Computed values

At the PET-OMat-S (machine-learned potential) level, barium ferroniobate (P4/mmm, #123) (+1% biaxial strain in the (001) plane) shows an energy relative to the unstrained cell of 2.441 meV/atom and a mean in-plane stress, positive in tension of 2.730 GPa.

At the optB88-vdW level, TiZr₅N₆ (P6̄m2, #187) (remark: doubtful: it includes the strain energy of another functional's geometry) shows a formation energy of -1.92 eV per atom.

At the PBE0@PBE level, NaLi₆BiO₆ (R3̄m, #166) shows a calculated band gap of 3.53 eV.

At the PET-OMat-S+D3(BJ) (machine-learned potential) level, ordered InTe₀.₅Se₀.₅ (R3m, #160) shows a bulk modulus of 25 GPa.

According to PBEsol+D3(BJ), Bi₄AsO₄I (C2/m, #12) has a volume of 19.2 Å³ per atom.

According to GGA-PBE, LiMn₂S₄ (Fd3̄m, #227) has a density of 3.414 g/cm³, a mean distance to the nearest neighbour of 2.342 Å, a lattice constant a of 9.842 Å and a mean distance from the S site to its 4 nearest neighbours of 2.345 Å.

According to PET-MAD-S 1.6 (machine-learned potential), ordered Hf₀.₇₅Ti₀.₂₅Si₂ (C222, #21) (+1% biaxial strain in the (001) plane) has an energy relative to the unstrained cell of 2.815 meV/atom and a mean in-plane stress, positive in tension of 2.862 GPa.

At the GGA-PBEsol level, ordered Sc₀.₇₅In₀.₂₅N (R3̄m, #166) (+1.6% uniaxial strain along [0001]) shows a hole mass (harmonic mean over directions) of 0.393 m_e, an energy relative to the unstrained cell of 3.169 meV/atom and a uniaxial stress, positive in tension of 5.742 GPa.

At the GGA-PBEsol level, a sheet of InSbTe₃ (on the lattice of BiSbTe3) (remark: doubtful) shows a work function of 5.31 eV.

At the MACE-MPA-0 (machine-learned potential) level, In3GaAl3Sb7 (R3m) shows a shear modulus (Hill average) of 20.93 GPa, a Young's modulus (Hill average) of 54.39 GPa, an elastic constant C11 of 77.79 GPa, an elastic constant C12 of 30.01 GPa, an elastic constant C13 of 25.86 GPa and an elastic constant C33 of 87.53 GPa.

At the HSE06@PBE level, ordered ZnS₀.₅Se₀.₅ (P3m1, #156) shows a calculated band gap of 2.62 eV.

According to GGA-PBEsol, Nb₂TaPdSi₄ (Pm, #6) has a density of 8.051 g/cm³, a mean distance to the nearest neighbour of 2.545 Å, a lattice constant a of 5.336 Å, a lattice constant b of 3.584 Å, a lattice constant c of 6.431 Å and a β of the conventional cell of 101.0 °.

At the r²SCAN level, ordered Ta₀.₂₅Nb₀.₇₅C (C2/m, #12) (at 1.5 GPa) shows a density of states within about 0.2 eV of the Fermi level of 0.346 states/eV per atom.

According to optB88-vdW, GaAl7P8 (Pm) (-1% uniaxial strain along [010]) has a hole mass (harmonic mean over directions) of 0.435 m_e.

According to GGA-PBE, Pt3PdGeSi3 (Pm) has a volume of 15.7 Å³ per atom.

At the HSE06@PBE level, Ge2BiSbTeSe4 (Cm) shows a calculated band gap of 0.31 eV.